crystal & space group & case & functional & d$_{NN}$(Sn) at the dislocation core, q = -1 [Å] & Löwdin charge on Sn at the dislocation core in charge state -1 [e] & lowest-energy site to core center distance (q = -1) [Å] & percentage excess in Voronoi volume, in the pristine core, at its preferred site in charge state -1 [%] \\
\hline
As1 Ga1 & F$\bar{4}$3m & Sn on Ga's site at the As core of the 90° Shockley partial, Burgers vector 1/6⟨112⟩, line along ⟨110⟩, glide plane (111), core structure: glide set, with the double-period reconstruction, one defect per 16.0 Å of line & DFT (r2SCAN) & 2.57 & 0.46 & 0.5 & 3.0 \\